| formula | space group | system | method | remark | d(Ta–C) of the most stretched bond at shear strain γ = 35% [Å] | d(Ta–C) of the most stretched bond at shear strain γ = 38.5% [Å] | d(Ta–C) of the most stretched bond at shear strain γ = 42% [Å] | d(Ta–C) of the most stretched bond at shear strain γ = 45.5% [Å] | d(Ta–C) of the most stretched bond at shear strain γ = 49% [Å] | d(Ta–C) of the most stretched bond at shear strain γ = 52.5% [Å] |
|---|---|---|---|---|---|---|---|---|---|---|
| TaC | Fm-3m | in shear on (111) along [11-2], other stresses relaxed | DFT-r2SCAN | past the first instability in r2SCAN | 2.484 | 2.521 | 2.560 | 2.602 | 2.645 | 2.692 |